Simulation summary

r2SCAN meta-GGA gives BaPt2BAs (I4mm) a c-axis resistivity–mean free path product of 117.1 10⁻¹⁶ Ω m². DFT (PBEsol) predicts that Al4RhNi (I4/mmm) (on the lattice of Mg4RhNi) has a c-axis resistivity–mean free path product of 25.77 10⁻¹⁶ Ω m². r2SCAN meta-GGA gives CoPdGe$_2$Si$_2$ (R$\bar{3}$m) a c-axis resistivity–mean free path product of 31.20 10⁻¹⁶ Ω m². DFT (PBEsol) predicts that Cu$_3$Te$_2$ (P4mm) has a c-axis resistivity–mean free path product of 24.20 10⁻¹⁶ Ω m². r2SCAN meta-GGA gives Ni$_2$HfGe$_2$ (I4/mmm) a c-axis resistivity–mean free path product of 7.705 10⁻¹⁶ Ω m². r2SCAN meta-GGA gives InSnO$_2$ (R$\bar{3}$m) a c-axis resistivity–mean free path product of 173.7 10⁻¹⁶ Ω m². r2SCAN meta-GGA predicts that ZrGa2Al (P4/mmm) has a c-axis resistivity–mean free path product of 9.714 10⁻¹⁶ Ω m². r2SCAN meta-GGA predicts that CaAg3B (P-6m2) (on the lattice of CaPt3B) has a c-axis resistivity–mean free path product of 5.522 10⁻¹⁶ Ω m².